{"compound": "an α-In2Se3-type monolayer of AlInS3 (S-Al-S-In-S from the bottom)", "system": "relaxed from a polar start, fourfold metal below and sixfold above", "method": "r²SCAN+rVV10", "remark": "not checked against measurements; another form is lower than the polar one", "zone-center VBM energy with the top-side vacuum level set to zero [eV]": -7.203, "conduction band minimum at M relative to the top vacuum level [eV]": -5.178}
{"compound": "a bilayer of SnSSe (S-Sn-Se from the bottom) on SnS2 in AbC BaC stacking", "system": "sites lettered from the bottom, anions in capitals, strained to a common lattice", "method": "LDA", "remark": "not checked against measurements", "absolute VBM position (referenced to the vacuum above) [eV]": -6.001, "conduction band edge Ec relative to the vacuum level on the upper side [eV]": -5.275}
{"compound": "bilayer of GaSe-type Ga2SSe (Se-Ga-Ga-S from the bottom) on GaSe in AbbA BaaB stacking", "system": "sites labeled bottom to top, uppercase for anions and lowercase for cations, strained to the same lattice parameter", "method": "rev-vdW-DF2", "remark": "not checked against measurements", "absolute VBM position (referenced to the vacuum above) [eV]": -6.002, "conduction band edge Ec relative to the vacuum level on the upper side [eV]": -4.509}
{"compound": "PtSSe-on-GaS heterobilayer in the AbbA CbA stacking, PtSSe planes S-Pt-Se bottom to top", "system": "sites labeled bottom to top, uppercase for anions and lowercase for cations, strained to the same lattice parameter", "method": "rev-vdW-DF2 with spin-orbit coupling", "remark": "not checked against measurements", "VBM relative to the vacuum level above (at 0.25 of the way from Γ to K) [eV]": -5.323, "layer 1 contribution to the VBM (layers counted from the bottom) [%]": 33, "layer 2 contribution to the VBM (layers counted from the bottom) [%]": 67, "conduction band minimum (CBM) relative to the top-side vacuum level, at 0.46 of the way from Γ to M [eV]": -4.302, "CBM weight on layer 1 from the bottom [%]": 5, "CBM weight on layer 2 from the bottom [%]": 95}
{"compound": "anti-aligned MgI₂ bilayer in the AbC AcB registry", "system": "anion positions in capital letters, lowest atomic plane first", "method": "optB86b-vdW", "remark": "not checked against measurements", "absolute VBM position (referenced to the vacuum above) [eV]": -6.480, "conduction band edge Ec relative to the vacuum level on the upper side [eV]": -2.929}
{"compound": "AgLaP₂Se₆ monolayer isostructural with monolayer CuInP₂S₆", "system": "relaxed from a polar start, dipole pointing down", "method": "PBEsol", "remark": "not checked against measurements", "absolute VBM position (referenced to the vacuum above) [eV]": -5.835, "conduction band edge Ec relative to the vacuum level on the upper side [eV]": -4.213}
{"compound": "SnGeSSe monolayer of the SnS structure type whose top side carries Ge and Se and whose bottom side carries Sn and S", "system": "relaxed from a polar initial structure", "method": "r²SCAN+rVV10", "remark": "not checked against measurements", "E_VBM referred to the vacuum level above, on the Γ–X path at 0.80 of its length from Γ [eV]": -5.113, "conduction band edge Ec at 0.81 of the Γ–Y distance from the zone center, relative to the vacuum level on the upper side [eV]": -3.552}
{"compound": "HfSe₂ under HfSSe (Se-Hf-S from the bottom), AbC BaC-stacked bilayer", "system": "sites labeled bottom to top, uppercase for anions and lowercase for cations, strained to the same lattice parameter", "method": "HSE06 on r²SCAN+rVV10 geometries", "remark": "not checked against measurements", "zone-center VBM energy with the top-side vacuum level set to zero [eV]": -5.992, "layer 1 contribution to the VBM (layers counted from the bottom) [%]": 99, "layer 2 contribution to the VBM (layers counted from the bottom) [%]": 1, "conduction band minimum at M relative to the top vacuum level [eV]": -4.840, "CBM weight on layer 1 from the bottom [%]": 93, "CBM weight on layer 2 from the bottom [%]": 7}
{"compound": "bilayer heterojunction with a GaS top layer and a polar CuBiP₂S₆ bottom layer", "system": "√3×√3 GaS on the Cu-free side of the 1×1 polar layer, rotated 30°, polar layer strained to match and polarized away from the interface", "method": "r²SCAN+rVV10", "remark": "not checked against measurements", "valence band maximum relative to the vacuum above (at 0.47 of the way from Γ to M in the supercell's folded zone) [eV]": -6.272, "layer 1 contribution to the VBM (layers counted from the bottom) [%]": 78, "layer 2 contribution to the VBM (layers counted from the bottom) [%]": 22, "conduction band minimum relative to the vacuum above (at K in the supercell's folded zone) [eV]": -4.000, "CBM weight on layer 1 from the bottom [%]": 97, "CBM weight on layer 2 from the bottom [%]": 3}
{"compound": "AbbA–CbbC-stacked antiparallel homobilayer of GaSe-type AlTe", "system": "anion positions in capital letters, lowest atomic plane first", "method": "r²SCAN+rVV10", "remark": "not checked against measurements", "VBM relative to the vacuum level above (at 0.12 of the way from Γ to K) [eV]": -5.239, "layer 1 contribution to the VBM (layers counted from the bottom) [%]": 50, "layer 2 contribution to the VBM (layers counted from the bottom) [%]": 50, "conduction band minimum (CBM) relative to the top-side vacuum level, at 0.91 of the way from Γ to M [eV]": -3.566, "CBM weight on layer 1 from the bottom [%]": 50, "CBM weight on layer 2 from the bottom [%]": 50}
{"compound": "AbbA BccB stacking configuration of a parallel GaS bilayer", "system": "at 8 GPa vertical pressure, sites listed from the bottom up, capitals for anions", "method": "rev-vdW-DF2", "remark": "not checked against measurements", "absolute VBM position (referenced to the vacuum above) [eV]": -5.744, "conduction band edge Ec relative to the vacuum level on the upper side [eV]": -4.129}
{"compound": "an α-In2Se3-type monolayer of AlGaSe3 (Se-Al-Se-Ga-Se from the bottom)", "system": "relaxed from a polar start, fourfold metal below and sixfold above", "method": "r²SCAN+rVV10", "remark": "not checked against measurements; another form is lower than the polar one", "E_VBM − E_vac(top) at 0.28 of the way from Γ to M [eV]": -6.387, "conduction band minimum at M relative to the top vacuum level [eV]": -4.961}
{"compound": "6-layer MoS₂ slab with layer sequence AbA, CaC, BcB, CaC, AbA, BcB, listed from the bottom", "system": "anion positions in capital letters, lowest atomic plane first", "method": "r²SCAN+rVV10", "remark": "not checked against measurements", "zone-center VBM energy with the top-side vacuum level set to zero [eV]": -5.600, "layer 1 contribution to the VBM (layers counted from the bottom) [%]": 1, "layer 2 contribution to the VBM (layers counted from the bottom) [%]": 6, "layer 3 contribution to the VBM (layers counted from the bottom) [%]": 13, "layer 4 contribution to the VBM (layers counted from the bottom) [%]": 29, "layer 5 contribution to the VBM (layers counted from the bottom) [%]": 37}
{"compound": "parallel bilayer of Bi2Se3 in AbCaB AbCaB stacking", "system": "anion positions in capital letters, lowest atomic plane first", "method": "rev-vdW-DF2", "remark": "not checked against measurements", "absolute VBM position (referenced to the vacuum above) [eV]": -5.859, "conduction band edge Ec relative to the vacuum level on the upper side [eV]": -5.258}
{"compound": "an antiparallel bilayer of GaSe-type AlS on PtS2 in AbC BaaB stacking", "system": "sites lettered from the bottom, anions in capitals, strained to a common lattice", "method": "LDA", "remark": "not checked against measurements", "absolute VBM position (referenced to the vacuum above) [eV]": -6.002, "conduction band edge Ec relative to the vacuum level on the upper side [eV]": -4.551}
{"compound": "antiparallel (AP) GaSe-type AlSe bilayer, stacked AbbA BaaB from bottom to top", "system": "anion positions in capital letters, lowest atomic plane first", "method": "r²SCAN+rVV10", "remark": "not checked against measurements", "VBM relative to the vacuum level above (at 0.21 of the way from Γ to K) [eV]": -5.821, "layer 1 contribution to the VBM (layers counted from the bottom) [%]": 50, "layer 2 contribution to the VBM (layers counted from the bottom) [%]": 50, "conduction band minimum at M relative to the top vacuum level [eV]": -3.920, "CBM weight on layer 1 from the bottom [%]": 50, "CBM weight on layer 2 from the bottom [%]": 50}